Simulation summary

At the DFT (PBEsol) level, a Ba substitutional on Rb in Rb<sub>2</sub>VF<sub>4</sub> (I4/mmm) (1/8 substitution) shows a substitution energy E<sub>sub</sub> of 0.7 eV.
According to DFT (PBEsol), a Fe substitutional on vanadium in Cs<sub>2</sub>VF<sub>6</sub> (Fm-3m) (1/4 substitution) has a substitution energy E<sub>sub</sub> of 3.7 eV.
According to MACE-MPA-0 (machine-learned potential), a P substitutional on C in HfW<sub>2</sub>C<sub>2</sub> (R-3m) (1/14 substitution) has a substitution energy E<sub>sub</sub> of 0.9 eV.
At the r²SCAN+rVV10 level, a Pb substitutional on Al in cryolite (sodium aluminum fluoride) (1/4 substitution) shows a substitution energy E<sub>sub</sub> of 8.2 eV.
According to r²SCAN+rVV10, W substituting for Mo (8-fold site) in V4Mo3Co (P4/mmm) (1 in 12) (remark: doubtful: it includes the strain energy of another functional's geometry) has a substitution energy E<sub>sub</sub> of 0.1 eV.
At the HSE06 hybrid DFT level, Al substituting for Si in Ti3SiN2 (P63/mmc) (1 in 8) shows a substitution energy E<sub>sub</sub> of -0.1 eV.
At the MACE-MPA-0 (machine-learned potential) level, a vanadium substitutional on Ti in Ti<sub>2</sub>CAs (R-3m) (1/14 substitution) shows a substitution energy E<sub>sub</sub> of 0.5 eV.
According to r2SCAN meta-GGA, a Zn substitutional on Ag (site 6 of 7) in Pd<sub>5</sub>Ag<sub>7</sub>Sn<sub>3</sub>Sb (Pm) (1/14 substitution) has a substitution energy E<sub>sub</sub> of -0.3 eV.
According to BEEF-vdW, a Ge substitutional on Si (next to 3 Hf and 6 Pt) in Hf<sub>3</sub>Pt<sub>4</sub>Si<sub>4</sub> (C2/m) (1/12 substitution) (remark: doubtful: it includes the strain energy of another functional's geometry) has a substitution energy E<sub>sub</sub> of 0.8 eV.
At the DFT-LDA level, W substituting for Mo in MoFeIr6 (P4/mmm) (1 in 4) (remark: not the ground state; doubtful: it includes the strain energy of another functional's geometry) shows a substitution energy E<sub>sub</sub> of 0.0 eV.
According to HSE06 hybrid DFT, Na substituting for K (site 2 of 2) in K2SrSnCl6 (R3) (1 in 6) (remark: doubtful: it includes the strain energy of another functional's geometry) has a substitution energy E<sub>sub</sub> of 0.5 eV.
At the MACE-MPA-0 (machine-learned potential) level, a Ge substitutional on As (site 2 of 2) in In<sub>7</sub>P<sub>2</sub>As<sub>2</sub>Sb<sub>3</sub> (Cm) (1/6 substitution) shows a substitution energy E<sub>sub</sub> of 0.7 eV.